Si3N4 on the polar faces of Al0.25Ga0.75N, N dangling bond (backed by two Si and one Ga) (charge +1; 1.4 Å into the amorphous Si3N4 from the interface at the metal face (0001) of Al0.25Ga0.75N; nearest its centre are N at 0.0 Å, N at 1.5 Å and Si at 1.9 Å) in a stack by PBEsol on HSE06 geometries (remark: atoms' shifts narrowly missed their lab check; one small model of the interface) -> N 1s ΔBE due to the defect (initial state, single atom, r = 2.8 Å from the defect centre) 0.68 eV, initial-state N 1s core-level binding-energy shift from the defect, 2-atom mean at 2.9 Å from the defect's centre, sort ranked 3rd highest in value of 3 there 0.31 eV, initial-state N 1s BE shift due to the defect for the atom with the 2nd highest of 3 distinct values 2.9 Å from its center 0.35 eV, defect-induced chemical shift of the nitrogen 1s binding energy (initial state, one atom, highest value among 3 environments at 2.9 Å from the defect centre) 0.44 eV, N 1s ΔBE due to the defect (initial state, single atom, r = 3.0 Å from the defect centre) 0.43 eV, Si 2p ΔBE due to the defect (initial state, single atom, r = 3.0 Å from the defect centre) 1.16 eV